With PBE, we obtain for trigonal YAl2N3 [P-3m1] an a-axis lattice constant of 3.105 angstrom and a unit-cell parameter c of 7.554 angstrom. Calculations on S substituting for N in Ti4C3N [R-3m] (1 in 4) with PBE yield an a-axis lattice constant of 3.087 angstrom, a unit-cell parameter c of 30.15 angstrom, a ⟨d⟩ from the doped site to its 6 NNs of 2.336 angstrom and a relative change in mean atomic volume of 3.438 %. With HSE06@PBE, we obtain for an In_{Ga} center (site 2 of 2) in orthorhombic Ga3AlP4 [Pmm2] (1 out of 12) a calculated largest energy gap near the Fermi level of 2.259 eV and a calculated HOMO-LUMO energy gap ΔE_HL of 2.259 eV. Calculations on L10 AuAg [P4/mmm] with PET-OMat-S (machine-learned potential) yield an E_form of -0.07 eV atom⁻¹. Experimentally, Ag0.5Au0.5 (alloy, Fm-3m) has a formation enthalpy of -0.95 kcal/mol, or -0.0412 eV/atom (solid solution). Calculations on monoclinic Sc2InAl2N5 [C2/m] with PBE yield an average volume per atom of 10.7 Å3/atom. With LDA, we obtain for the (11-20) rhombohedral SnGeSSe surface [R3m] (6.0-Å-thick slab) a valence band maximum below the vacuum level of 4.66 eV. With r2SCAN, we obtain for monoclinic Rb2KF3 [C2/c] a conduction-band effective mass of 0.50 mₑ. With HSEsol, we obtain for the (11-20) surface of anti-CdCl2-type Cs2O [R-3m] (10.3 Å film) a calculated band gap of 1.69 eV. As measured, bulk Cs2O (R-3m) has a band gap of 2.0 eV (approximate). With PBE+D3(BJ), we obtain for trigonal PbSiN2 [P3m1] (remark: doubtful) a mean electronic dielectric constant ε_∞ of 7.863. With AM05, we obtain for the (010) MnP-type platinum silicide surface (5.5-Å-thick slab) a DOS within ~0.2 eV of E_F of 0.393 states/eV per atom. Calculations on the (100) orthorhombic bismuth indate surface [Pnma] (12.2-Å-thick slab) with PBE yield a valence band maximum below the vacuum level of 5.80 eV. With PBEsol, we obtain for the (001) surface of Sc2SnO5 [Cmcm] (10.4 Å film) a valence band maximum below the vacuum level of 5.41 eV.